DFT results

* La2IrPd in P2_1/m: r²SCAN V_zz(Ir) -14.5 ×10²¹ V/m², EFG asymmetry (Ir) 0.72, magnitude of e²qQ/h at the Ir site 287 MHz, highest zero-field quadrupole resonance frequency of the Ir nuclei 155 MHz
* La3Ga3Ge in Imm2: r²SCAN V_zz(Ge) -5.93 ×10²¹ V/m², EFG asymmetry (Ge) 0.18, magnitude of e²qQ/h at the Ge site 28.1 MHz, highest zero-field quadrupole resonance frequency of the Ge nuclei 4.67 MHz
* La2PdAuZn4 in Amm2: r²SCAN V_zz(Au) 33.5 ×10²¹ V/m², EFG asymmetry (Au) 0.26
* MgIrIn2 in Cmcm: r²SCAN V_zz(Ir) 7.53 ×10²¹ V/m², EFG asymmetry (Ir) 0.81
* La2Mg4RuIr in Amm2: r²SCAN V_zz(Ir) 29.5 ×10²¹ V/m², EFG asymmetry (Ir) 0.36
* Ir4InSn6 in I-42m: r²SCAN V_zz(Ir) -4.42 ×10²¹ V/m², EFG asymmetry (Ir) 0.92, magnitude of e²qQ/h at the Ir site 87.3 MHz, highest zero-field quadrupole resonance frequency of the Ir nuclei 49.4 MHz
* Sr2Au4In5 in Immm: r²SCAN V_zz(Au) -13.1 ×10²¹ V/m², EFG asymmetry (Au) 0.15
* Sr5Au2Zn in I4/mcm: r²SCAN V_zz(Au) -10.1 ×10²¹ V/m², EFG asymmetry (Au) 0.04, magnitude of e²qQ/h at the Au site 134 MHz, highest zero-field quadrupole resonance frequency of the Au nuclei 66.9 MHz, V_zz(Zn) -0.40 ×10²¹ V/m², magnitude of e²qQ/h at the Zn site 1.19 MHz